Simulation summary

1. a free-standing (101) film of 6 cation layers cut from anatase (I41/amd) TiO2, 2×1 cell, bare, doped with 1 Ce for Ti per 39 Å² cell, dopants in the outermost cation layer: PBEsol on r2SCAN+rVV10 geometries (remark: the same calculation in r2SCAN+rVV10 missed its lab check) Ce segregation energy relative to the film centre, negative when favourable -0.855 eV per Ce